Computed values

Q: What does DFT-PBEsol give for tetragonal CsRbCd2P2 (#99) ((001) biaxial strain, ε = -1.6%) (remark: without LO-TO splitting)?
A: The highest phonon wavenumber at q = 0 (without LO–TO splitting) is 256 cm⁻¹.

Q: What does DFT (r2SCAN) give for RuAsTe (P21/c) (remark: without LO-TO splitting)?
A: The highest phonon wavenumber at q = 0 (without LO–TO splitting) is 294 cm⁻¹.

Q: What does DFT-PBEsol give for CaCdCu4O6 (Pmm2) (-1.5% biaxial strain in the (100) plane) (remark: without LO-TO splitting)?
A: The highest phonon wavenumber at q = 0 (without LO–TO splitting) is 617 cm⁻¹.

Q: What does PET-OMat-S (machine-learned potential) give for rhombohedral VB2 (#166) (remark: without LO-TO splitting)?
A: The highest phonon wavenumber at q = 0 (without LO–TO splitting) is 1002 cm⁻¹.